DFT results

Zn$_{3}$Se$_{2}$Te(010) surface (space group Cc), 12.3 Å thick film
functional: PET-OMAD-S (machine-learned potential)
surface energy: 0.33 J m⁻²

dimolybdenum carbide(010) surface (space group Pnnm), 10.4 Å thick film
functional: r2SCAN
mean density of states in a window of roughly ±0.2 eV centred on E$_{F}$: 0.611 states/eV per atom

NaCl-type barium polonide
functional: PBEsol
remark: without LO-TO splitting
highest-frequency Γ mode without LO–TO splitting: 84 1/cm

ScHf4Zn5 (space group P4/mmm), W substituting for Sc, 1 in 4
functional: PBEsol
mean density of states in a window of roughly ±0.4 eV centred on E$_{F}$: 0.516 states/eV per atom

Rh$_{5}$Cu(110) surface (space group C2/m), 6.8 Å thick film
functional: AM05
mean density of states in a window of roughly ±0.2 eV centred on E$_{F}$: 1.827 states/eV per atom

CsFeF4 (space group P4/nmm)
functional: r2SCAN
remark: not the ground state
formation energy per atom: -2.81 eV atom⁻¹

Sc4As2SeS (space group P2/m), neutral As vacancy (site 1 of 2), 32-atom cell, from the pure elements
functional: HSE06
remark: doubtful: it includes the strain energy of another functional's geometry
defect formation energy: 3.81 eV

WCo$_{5}$Al$_{4}$ (space group P4/mmm)
functional: r2SCAN
cell parameter a: 2.768 angstrom
lattice parameter c: 15.03 angstrom
ρ: 8.455 g/cc
mean nearest-neighbor separation: 2.446 angstrom
shortest interatomic distance: 2.420 angstrom

Ag$_{2}$In(001) surface (space group Cmcm), 9.6 Å thick film
functional: r2SCAN+SOC
vacuum work function: 4.36 eV

BeZn$_{3}$Te$_{4}$ (space group I$\bar{4}$2m), Sb at the Te position ($\mathrm{Sb_{Te}}$), substitution level 1/16
functional: r2SCAN
substitution energy: 1.66 eV

pyrite-type SnN$_{2}$, neutral N vacancy ($\mathrm{V_{N}}$), 24-atom supercell
functional: r2SCAN+D3(BJ)-ATM
calculated gap between the highest occupied and lowest unoccupied levels: 0.000 eV

Y$_{2}$AsTe (space group C2/m)
functional: WC
mean density of states in a window of roughly ±0.4 eV centred on E$_{F}$: 0.379 states/eV per atom

La2Pt3As (space group Fmmm)
functional: r2SCAN
cell parameter a: 8.073 angstrom
length of lattice vector b: 8.839 angstrom
lattice parameter c: 15.33 angstrom

HgC$_{4}$N$_{2}$H$_{4}$Br$_{2}$ (space group C2/m), neutral H vacancy ($\mathrm{V_{H}}$), 26-atom supercell
functional: evGW0@r2SCAN
calculated largest spacing between adjacent energy levels near the Fermi level: 3.652 eV
calculated gap between the highest occupied and lowest unoccupied levels: 3.652 eV

Cu2HgSiS2Se2 (space group Fmm2)
functional: r2SCAN+SOC
average electron effective mass: 0.14 m_0

CsNpCuS$_{3}$ (space group Cmcm), Co at the Cu position ($\mathrm{Co_{Cu}}$), substitution level 1/6
functional: HISS
net μ$_{spin}$ per cell: 20 μ_B
max. atomic spin moment m$_{s}$: 2.894 μ_B

Ta$_{3}$C$_{2}$(10$\bar{1}$1) surface (space group R$\bar{3}$c), 4.5 Å thick film
functional: PBEsol
surface energy: 3.52 J m⁻²

ordered Ge$_{0.25}$Si$_{0.75}$(001) surface (space group Pmmn), H-capped slab of thickness 21.9 Å
functional: r2SCAN
remark: doubtful: the cell's symmetry or starting geometry may have kept it from a lower structure
surface formation energy with respect to the bulk and H$_{2}$ molecules: 0.624 J m⁻²

SrPtO3 (space group R-3), (10-11) surface, 9.2 Å film
functional: HISS
remark: doubtful: it includes the strain energy of another functional's geometry
surface energy: 1.53 J m⁻²

Rh$_{3}$Cu(11$\bar{2}$0) surface (space group R$\bar{3}$m), 5.3 Å thick film
functional: LDA
vacuum work function: 4.86 eV

Ba$_{4}$LiCu$_{2}$AgAs$_{4}$ (space group Cm)
functional: PET-MAD-S 1.6 (machine-learned potential)
average volume per atom: 30.4 Å^3/atom

Zr$_{2}$WMoS$_{8}$ (space group Pmm2), P at the S position ($\mathrm{P_{S}}$) (next to 2 Mo and 1 Zr), substitution level 1/16
functional: r2SCAN
mean density of states in a window of roughly ±0.4 eV centred on E$_{F}$: 0.434 states/eV per atom

CsVI$_{3}$(10$\bar{1}$0) surface (space group P6$_{3}$/mmc), 6.9 Å thick film
functional: mBEEF
remark: not the ground state
max. atomic spin moment m$_{s}$: 2.703 μ_B

TiMo$_{3}$ (space group Fm$\bar{3}$m)
functional: r2SCAN+SOC
average volume per atom: 15.6 Å^3/atom